Simulation summary

BiCu2LiS4 [I-42m, tetragonal], -1.5% isotropic strain within the (001) plane by MS1 => density of states within about 0.2 eV of the Fermi level 0.403 states/eV per atom